Simulation summary

pristine am-InGaZnO4 surface, surface O atom (bonded to 2 Zn, and to Cl of the adsorbate; 0.9 Å below the adsorbate-free surface's top heavy atom) beside reacted Cl2 (split into Cl (on Zn) and Cl (on O and Zn)), coverage 0.86 × 10¹⁴ cm⁻²; HSE06 ΔSCF on r2SCAN+rVV10 geometries (remark: its lab check passed, but had no case like this; one small patch, and a learned potential made the glass; other products may be lower; less sure, as electrons probably drifted into a level that the hole pulls down); BE(O 1s) relative to E_vac of the surface prior to adsorption (single-line experimental calibration) 538.66 eV; O 1s binding energy shift relative to the substrate peak 2.61 eV